Calculated properties

1. Ra2LaSbO6 in R-3: r2SCAN (remark: doubtful) elastic constant C$_{13}$ 93.95 GPa, elastic constant C$_{33}$ 197.2 GPa, elastic constant C$_{44}$ 73.94 GPa, Poisson's ratio ν$_H$ in the Hill approximation 0.289, speed of sound (longitudinal, polycrystalline) 5.139 km s⁻¹, transverse acoustic velocity v$_T$ in polycrystalline form 2.801 km s⁻¹
2. trigonal Rb$_2$LiAlF$_6$ in P-3m1: PBEsol elastic constant C$_{13}$ 1.88 GPa, elastic constant C$_{33}$ 83.58 GPa, elastic constant C$_{44}$ 1.78 GPa, Poisson's ratio ν$_H$ in the Hill approximation 0.339
3. trigonal InSnSb in P3m1: HSEsol elastic constant C$_{13}$ 32.97 GPa, elastic constant C$_{33}$ 64.50 GPa, elastic constant C$_{44}$ 33.79 GPa, Poisson's ratio ν$_H$ in the Hill approximation 0.247, speed of sound (longitudinal, polycrystalline) 3.377 km s⁻¹, transverse acoustic velocity v$_T$ in polycrystalline form 1.957 km s⁻¹
4. trigonal LaInCu$_2$O$_4$ in P-3m1: PBEsol elastic constant C$_{13}$ 90.56 GPa, elastic constant C$_{33}$ 240.7 GPa, elastic constant C$_{44}$ 10.14 GPa, Poisson's ratio ν$_H$ in the Hill approximation 0.404, speed of sound (longitudinal, polycrystalline) 4.954 km s⁻¹, transverse acoustic velocity v$_T$ in polycrystalline form 1.992 km s⁻¹
5. trigonal Rh$_4$S$_3$OCl$_4$ in P3m1: rVV10 elastic constant C$_{13}$ 22.41 GPa, elastic constant C$_{33}$ 36.56 GPa, elastic constant C$_{44}$ 9.29 GPa, Poisson's ratio ν$_H$ in the Hill approximation 0.289
6. rhombohedral BaLaTe$_2$ in R-3m: HSE06 elastic constant C$_{13}$ 34.15 GPa, elastic constant C$_{33}$ 63.97 GPa, elastic constant C$_{44}$ 37.01 GPa, Poisson's ratio ν$_H$ in the Hill approximation 0.270, speed of sound (longitudinal, polycrystalline) 3.572 km s⁻¹, transverse acoustic velocity v$_T$ in polycrystalline form 2.006 km s⁻¹
7. Ba2SrS3 in P-3m1: rev-vdW-DF2 elastic constant C$_{13}$ 31.41 GPa, elastic constant C$_{33}$ 75.32 GPa, elastic constant C$_{44}$ 37.83 GPa, Poisson's ratio ν$_H$ in the Hill approximation 0.237, speed of sound (longitudinal, polycrystalline) 4.578 km s⁻¹, transverse acoustic velocity v$_T$ in polycrystalline form 2.688 km s⁻¹
8. tetragonal Ti$_2$VSn in P4/mmm: PBEsol elastic constant C$_{13}$ 100.7 GPa, elastic constant C$_{33}$ 197.9 GPa, elastic constant C$_{44}$ 73.65 GPa, direction-averaged Drude plasma frequency 3.689 eV, Drude ħω_p (ab-plane component) 3.671 eV, c-axis Drude plasma frequency 3.725 eV
9. LiAgSc2Te4 in I-4: PBEsol elastic constant C$_{13}$ 30.42 GPa, elastic constant C$_{33}$ 38.02 GPa, elastic constant C$_{44}$ 6.77 GPa, Poisson's ratio ν$_H$ in the Hill approximation 0.421, speed of sound (longitudinal, polycrystalline) 2.955 km s⁻¹, transverse acoustic velocity v$_T$ in polycrystalline form 1.089 km s⁻¹
10. trigonal Cd$_5$HgS$_4$Se$_2$ in P3m1: PBEsol elastic constant C$_{13}$ 41.83 GPa, elastic constant C$_{33}$ 90.39 GPa, elastic constant C$_{44}$ 13.73 GPa, Poisson's ratio ν$_H$ in the Hill approximation 0.371, speed of sound (longitudinal, polycrystalline) 3.756 km s⁻¹, transverse acoustic velocity v$_T$ in polycrystalline form 1.700 km s⁻¹
11. tetragonal CaTiNi$_2$ in P4/mmm: PBEsol elastic constant C$_{13}$ 56.72 GPa, elastic constant C$_{33}$ 163.3 GPa, elastic constant C$_{44}$ 35.62 GPa, direction-averaged Drude plasma frequency 4.118 eV, Drude ħω_p (ab-plane component) 4.539 eV, c-axis Drude plasma frequency 3.111 eV
12. TaRhAu2 in P4/mmm: PBEsol elastic constant C$_{13}$ 212.2 GPa, elastic constant C$_{33}$ 270.5 GPa, elastic constant C$_{44}$ 94.88 GPa, Poisson's ratio ν$_H$ in the Hill approximation 0.393, speed of sound (longitudinal, polycrystalline) 4.146 km s⁻¹, transverse acoustic velocity v$_T$ in polycrystalline form 1.739 km s⁻¹
13. FePtF6 in R-3: PBEsol elastic constant C$_{13}$ 29.92 GPa, elastic constant C$_{33}$ 80.73 GPa, elastic constant C$_{44}$ 36.81 GPa, maximum site-projected spin moment 3.655 μ_B, Poisson's ratio ν$_H$ in the Hill approximation 0.187, speed of sound (longitudinal, polycrystalline) 3.208 km s⁻¹
14. tetragonal ZrRh$_2$Pd in P4/mmm: HSE06 elastic constant C$_{13}$ 165.7 GPa, elastic constant C$_{33}$ 330.2 GPa, elastic constant C$_{44}$ 132.6 GPa, Poisson's ratio ν$_H$ in the Hill approximation 0.286, speed of sound (longitudinal, polycrystalline) 5.761 km s⁻¹, transverse acoustic velocity v$_T$ in polycrystalline form 3.153 km s⁻¹
15. rhombohedral CaCdBr$_2$ in R-3m: PBEsol elastic constant C$_{13}$ 2.65 GPa, elastic constant C$_{33}$ 8.94 GPa, elastic constant C$_{44}$ 1.55 GPa, speed of sound (longitudinal, polycrystalline) 1.885 km s⁻¹
16. tetragonal TiZn$_2$Ge in P4/mmm: HSE06 elastic constant C$_{13}$ 63.78 GPa, elastic constant C$_{33}$ 188.2 GPa, elastic constant C$_{44}$ 70.36 GPa, Poisson's ratio ν$_H$ in the Hill approximation 0.250, speed of sound (longitudinal, polycrystalline) 5.397 km s⁻¹, transverse acoustic velocity v$_T$ in polycrystalline form 3.115 km s⁻¹
17. rhombohedral ThOHBr in R-3m: HSE06+D3(BJ) elastic constant C$_{13}$ 15.44 GPa, elastic constant C$_{33}$ 58.40 GPa, elastic constant C$_{44}$ 15.43 GPa, Poisson's ratio ν$_H$ in the Hill approximation 0.236
18. Al4C2SSe in I-4: r2SCAN elastic constant C$_{13}$ 87.90 GPa, elastic constant C$_{33}$ 172.4 GPa, elastic constant C$_{44}$ 100.6 GPa, Poisson's ratio ν$_H$ in the Hill approximation 0.244, speed of sound (longitudinal, polycrystalline) 8.149 km s⁻¹, transverse acoustic velocity v$_T$ in polycrystalline form 4.744 km s⁻¹
19. trigonal ordered Cs$_{0.5}$K$_{0.5}$RbTe in P-3m1: r2SCAN elastic constant C$_{13}$ 5.66 GPa, elastic constant C$_{33}$ 16.15 GPa, elastic constant C$_{44}$ 8.21 GPa, Poisson's ratio ν$_H$ in the Hill approximation 0.309, speed of sound (longitudinal, polycrystalline) 2.368 km s⁻¹, transverse acoustic velocity v$_T$ in polycrystalline form 1.244 km s⁻¹
20. tetragonal ZrPtO$_4$ in I4$_1$md: HSEsol elastic constant C$_{13}$ 221.5 GPa, elastic constant C$_{33}$ 428.6 GPa, elastic constant C$_{44}$ 97.40 GPa, Poisson's ratio ν$_H$ in the Hill approximation 0.344, speed of sound (longitudinal, polycrystalline) 6.678 km s⁻¹, transverse acoustic velocity v$_T$ in polycrystalline form 3.255 km s⁻¹
21. hexagonal BiCuO$_2$ in P6$_3$/mmc: PBEsol elastic constant C$_{13}$ 97.61 GPa, elastic constant C$_{33}$ 202.6 GPa, elastic constant C$_{44}$ 7.46 GPa, Poisson's ratio ν$_H$ in the Hill approximation 0.418
22. rhombohedral ordered Mg$_{0.8}$Zn$_{0.2}$Se in R3m: HISS elastic constant C$_{13}$ 34.34 GPa, elastic constant C$_{33}$ 93.87 GPa, elastic constant C$_{44}$ 16.58 GPa, Poisson's ratio ν$_H$ in the Hill approximation 0.335, speed of sound (longitudinal, polycrystalline) 4.689 km s⁻¹, transverse acoustic velocity v$_T$ in polycrystalline form 2.334 km s⁻¹
23. Sr3AsClBr2 in P4/mmm: HSEsol elastic constant C$_{13}$ 8.92 GPa, elastic constant C$_{33}$ 81.85 GPa, elastic constant C$_{44}$ 14.59 GPa, Poisson's ratio ν$_H$ in the Hill approximation 0.238, speed of sound (longitudinal, polycrystalline) 4.064 km s⁻¹, transverse acoustic velocity v$_T$ in polycrystalline form 2.383 km s⁻¹
24. TaVCrRu in P4mm: HSE06 elastic constant C$_{13}$ 145.3 GPa, elastic constant C$_{33}$ 523.8 GPa, elastic constant C$_{44}$ 95.76 GPa, Poisson's ratio ν$_H$ in the Hill approximation 0.293, speed of sound (longitudinal, polycrystalline) 6.144 km s⁻¹, transverse acoustic velocity v$_T$ in polycrystalline form 3.325 km s⁻¹